Computed values

A (11-20) slab of ScZrN2 (scandium zirconium nitride) (space group R-3m) (6.4 Å thin film) was studied in WC, where its WF equals 2.2 eV. Within HSE, a thin (110)-oriented layer of intermetallic BaCa2Mg (film thickness ~12 Å, plane indexed on the ordered lattice, La replacing the outermost Ca atoms) is found to have a WF of 2.7 eV. Within GGA-PBEsol, a (001) slab of UMn4P2 (uranium manganese phosphide) (space group P42/mnm) (5.4 Å thin film) (remark: doubtful) is found to have a WF of 3.8 eV. Within HSE, a (100) film of CuZn2Al (about 9 Å thick (on the ordered crystal's own axes), with Ga for the outermost Al) is found to have a WF of 4.4 eV. Within HSE, the (101) surface of Cu2Al5 (space group I4/mmm) (8.3 Å film) is found to have a WF of 4.0 eV. Within r²SCAN, the (101) surface of VMoRu (space group P4/nmm) (11.5 Å film) is found to have a WF of 4.0 eV. A (001) slab of intermetallic Pd4Ag5 (space group I4/mmm) (6.0 Å thin film) was studied in HSE12s (remark: doubtful: the k-mesh, or the interpolation on it, may be too coarse), where its WF equals 4.6 eV. The (100) surface of Pd4AgSn (space group C2/m) (8.4 Å film) was studied in r²SCAN, where its WF equals 4.4 eV. A (11-20) slab of Nb4B2SnGe (space group P-6m2) (4.9 Å thin film) was studied in HSE, where its WF equals 3.9 eV. Within HSE, the (111) surface of Ca8Rh (space group Fm-3m) (6.4 Å film) (remark: doubtful) is found to have a WF of 2.7 eV. Within GGA-PBEsol, a (100) film of BaAuNiSn2 (about 9 Å thick (on the ordered crystal's own axes), with Ge for the outermost Sn) is found to have a WF of 3.7 eV. A (001) slab of intermetallic RhGa4 (space group P-421c) (9.7 Å thin film) was studied in r²SCAN, where its WF equals 4.5 eV. Within GGA-PBEsol, a (110) slab of intermetallic Fe3Pd5 (space group P4/mmm) (7.6 Å thin film) is found to have a WF of 4.8 eV. Within GGA-PBEsol, the (100) surface of CaLa2Pt2 (space group P4/mbm) (4.0 Å film) is found to have a WF of 2.3 eV. A (010) slab of intermetallic Ba2Ag (space group Pnma) (7.1 Å thin film) was studied in GGA-PBEsol, where its WF equals 2.6 eV. Within optPBE-vdW, the (311) surface of Po (space group Pm-3m) (7.0 Å film) is found to have a WF of 4.8 eV. Within r²SCAN, a thin (110)-oriented layer of intermetallic NbPdZn2 (~8 Å thick, indexed on the ordered crystal's axes) is found to have a WF of 4.4 eV. Within r2SCAN+D3(BJ), a (11-20) slab of intermetallic Au2CuSn3 (space group P6322) (7.4 Å thin film) is found to have a WF of 4.4 eV. Within GGA-PBEsol, the (010) surface of WRh2 (space group Pnma) (6.5 Å film) is found to have a WF of 5.1 eV. Within optB88-vdW, a (110) slab of Ta3NbC (tantalum niobium carbide) (space group C2/m) (12.5 Å thin film) is found to have a WF of 3.8 eV. Within HSE12s, a thin (110)-oriented layer of intermetallic TiNb (thickness ~10 Å, Ga replacing the outermost Nb atoms) is found to have a WF of 4.2 eV. Within r²SCAN, a (010) slab of La2Co2Ge2N (space group C2/m) (3.9 Å thin film) is found to have a WF of 3.6 eV. Within DFT-LDA, a (010) slab of ZrTiTe3 (zirconium titanium telluride) (space group P21/m) (3.8 Å thin film) is found to have a WF of 4.7 eV. Within r²SCAN, a thin (10-10)-oriented layer of intermetallic Sc3Ru2NiSn3 (film thickness ~13 Å, plane indexed on the ordered lattice, Hf replacing the outermost Sc atoms) is found to have a WF of 4.2 eV. Within GGA-PBEsol, a (100) slab of CeCoSb2 (cerium cobalt antimonide) (space group P4/nmm) (6.5 Å thin film) is found to have a WF of 3.7 eV. Within HSE, a thin (10-11)-oriented layer of intermetallic Mg8Ag6Sn (film thickness ~13 Å, plane indexed on the ordered lattice, Pd replacing the outermost Ag atoms) is found to have a WF of 3.9 eV. Within r2SCAN+SOC, a (100) slab of beta-WP2 (6.3 Å thin film) is found to have a WF of 5.0 eV. A (101) slab of intermetallic Ti5CrRh4 (space group P4/mmm) (11.7 Å thin film) was studied in r²SCAN (remark: doubtful), where its WF equals 3.9 eV. Within r²SCAN, As_Te (site 2 of 3) in a sheet of Mo2STe3 (site fraction 1/18) (remark: doubtful) is found to have a WF of 5.4 eV. A thin (10-10)-oriented layer of intermetallic Sr2NiCu (~7 Å thick, indexed on the ordered crystal's axes) was studied in HSE, where its WF equals 2.8 eV. The (10-10) surface of Ca3ZnAl3Ge2 (space group P-62m) (6.0 Å film) was studied in r²SCAN, where its WF equals 3.3 eV. Within HSE, the (001) surface of Pt2NiCu3 (space group I41/amd) (11.0 Å film) is found to have a WF of 5.3 eV.